Calculated properties

Hg2SeTe (space group Pmn21), (100) surface, 9.0 Å film by HSE06 => theoretical band gap 1.31 eV
ZrTa$_2$NbN$_4$ (11-20) surface (space group P-6m2), 6.0 Å slab by HISS => theoretical band gap 0.00 eV
VRhSb (110) surface (space group F-43m), 6.4 Å slab by HSE06 => theoretical band gap 0.00 eV
CdCu2GeSSe3 (space group Cm, #8) by PBEsol+D3(BJ) => theoretical band gap 0.00 eV
hafnium(IV) telluride (HfTe$_2$) (space group R-3m), 2D slab, 3L by GAM => theoretical band gap 0.00 eV
Pd$_2$Si$_5$GeP$_4$ (space group P1) by HSE06 => theoretical band gap 0.35 eV
Zr$_5$FePt$_2$ (space group Pbam) by r2SCAN+rVV10 => theoretical band gap 0.00 eV
MgSc3Fe2 (space group P4/mmm), (110) surface, 6.6 Å film by HSE06 => theoretical band gap 0.00 eV
KNaLi2Ti2Cr2Se8 (space group C2/m) by r²SCAN (remark: doubtful: the gap is so narrow that the bands may be crossed or inverted) => theoretical band gap 0.05 eV
Pt$_2$CuZn (100) surface (space group I4/mmm), 7.9 Å slab by PBEsol => theoretical band gap 0.00 eV
HgGa$_4$P$_4$Se (11-20) surface (space group R3m), 5.8 Å slab by HISS+SOC => theoretical band gap 1.56 eV
Cs$_2$SnBrClI$_2$ (space group C2/m) by HSE06 => theoretical band gap 1.88 eV
PdTl$_2$F$_6$ (10-11) surface (space group P-3m1), 10.4 Å slab by HISS => theoretical band gap 4.26 eV
Co$_2$PtNi (100) surface (space group I4/mmm), 5.4 Å slab by HSE12s => theoretical band gap 0.00 eV
LaSeO3F (space group P21/m), (001) surface, 13.4 Å film by HISS => theoretical band gap 5.84 eV
Ba$_2$Pt$_4$InSn (10-10) surface (space group P-3m1), 4.0 Å slab by HSE12 => theoretical band gap 0.00 eV
ScIBr (space group P21/m), sheet, 1 layer by r2SCAN+D3(BJ) => theoretical band gap 0.00 eV
Fe$_2$Al (110) surface (space group I4$_1$/amd), 6.3 Å slab by HSE06 => theoretical band gap 0.00 eV
NaCl-type thorium(IV) carbide (001) surface, 13.2 Å slab by PBEsol+SOC => theoretical band gap 0.00 eV [lab value: bulk ThC (Fm-3m): band gap 0 eV (a metal, no gap)]
Bi3SbGa2Te9 (space group Cm), sheet, 1 layer by HSE03 => theoretical band gap 0.65 eV
platinum monoboride (PtB), (11-20) thin film, with a thickness of about 9 Å by HSE06 => theoretical band gap 0.00 eV
cerium fluorosulfide (CeSF) (space group P4/nmm) by HSE06 (remark: doubtful: the run may have ended in a false, metastable or unconverged electronic or spin state) => theoretical band gap 0.00 eV [lab value: optical gap 2.3 eV (tetragonal, PbFCl type, diffuse reflectance)]
MgGaNO (100) surface (space group Pca2$_1$), 11.2 Å slab by HISS => theoretical band gap 3.55 eV
LiMoOsAl (space group F-43m), (110) surface, 6.4 Å film by HSEsol => theoretical band gap 0.00 eV